Calculated properties

Compound; Case; Functional; Remark; Result
bare Mo(110); "reaction Ru(EtCp)2 → C14H17Ru* + H* (by C-H scission; Ru(EtCp)2 = bis(ethylcyclopentadienyl)ruthenium) at a full inhibitor layer of 3-hexyne (bound by hexyne → C6H9* + ½ H2; 3.3 per nm²), 1.54 nm² cell"; r2SCAN+rVV10; "not checked against measurements; the inhibitors move aside, over an unknown barrier"; reaction energy (from the separated reactants to the adsorbed products) 0.15 eV
tmm ligand loss from Ru(tmm)(CO)2* to give Ru(CO)2* and tmm* on Ru(0001); tmm: trimethylenemethane; optB88-vdW//rev-vdW-DF2; this method puts whole depositions too far uphill; reaction energy (each species adsorbed separately) -0.37 eV